formula & symmetry & case & method & remark & volume [Å³/atom] \\
\hline
TiTaAu & P4/nmm & - & HSE & - & 17.2 \\
K$_6$B$_2$Sb$_3$As & P1 & - & SevenNet-l3i5 (machine-learned potential) & - & 35.2 \\
ordered Mg$_{0.5}$Cd$_{0.5}$RhN & P4/mmm & - & HSE12s & - & 13.5 \\
MgZrZn & P4/nmm & +3.6% biaxial strain in the (001) plane & GGA-PBEsol & - & 19.2 \\
LiNiBr$_4$ & I$\bar{4}$ & - & r2SCAN0 & not the ground state & 31.0 \\
PbCdSn$_2$Se$_4$ & Pmmm & - & N12 & - & 26.2 \\
Rb$_3$AuC$_4$N$_4$ & R3c & - & PET-MAD-S 1.6 (machine-learned potential) & - & 22.2 \\
LuTaS$_4$ & P2/c & - & HSE & - & 21.2 \\